Crystal & Space group & System & Method & Remark & CQ(⁹¹Zr) [MHz] & ∫(ρ↑ − ρ↓) dV over the atom's Voronoi cell [electrons] \\
\hline
monoclinic ZrO2 & P21/c & Hf on Zr's site next to N on O's site, charge 0, spin 1/2, on the O site with 3 Zr at a mean 2.09 Å, about C1 symmetry, nucleus: Zr with 6 O at 2.07 to 2.28 Å and 1 N at 2.12 Å, 2.12 Å from the atom with the most spin & r²SCAN on HSE06 geometries & this charge is never the stable one & -22.0 & 0.002 \\